Simulation summary

YNi4P2 in R-3m; DFT-r2SCAN; interband ε2 (0.5 eV): 62; interband ε2 (0.75 eV): 41; interband ε2 (1 eV): 29; interband ε2 (1.25 eV): 16; interband ε2 (1.5 eV): 14; interband ε2 (2 eV): 12
IrMnTi2 in P4/mmm; DFT-r2SCAN; interband ε2 (0.5 eV): 47; interband ε2 (0.75 eV): 29; interband ε2 (1 eV): 26; interband ε2 (1.25 eV): 27; interband ε2 (1.5 eV): 33; interband ε2 (2 eV): 35
AuGeTe in P1; r2SCAN+rVV10; interband ε2 (3 eV): 16; interband ε2 (5 eV): 7.5
PdSbTe4 in P2/m; r2SCAN+rVV10; interband ε2 (3 eV): 8.2; interband ε2 (5 eV): 3.3